| compound | theory | remark | thermal conductivity (Allen-Feldman, 300 K) [W/(m K)] | thermal diffusivity at 300 K [mm²/s] |
|---|---|---|---|---|
| a-Si0.58Ca0.33Zr0.09O1.67 | r2SCAN+rVV10 | a learned potential made the glass; this method failed its lab check; its conductivities tend to be low | 0.802 | 0.394 |
| a-Ge30Sb15Se37Te18 | r2SCAN+rVV10 | a learned potential made the glass; this method failed its lab check; its conductivities tend to be low | 0.162 | 0.122 |
| a-Hf0.53Sc0.47O1.765 | r2SCAN+rVV10 | a learned potential made the glass; this method failed its lab check; its conductivities tend to be low | 0.890 | 0.348 |
| a-HfLaZrOxNy (Hf:La:Zr = 53:38:9, O:N = 64:36) | r2SCAN+rVV10 | a learned potential made the glass; this method failed its lab check; its conductivities tend to be low | 0.729 | 0.329 |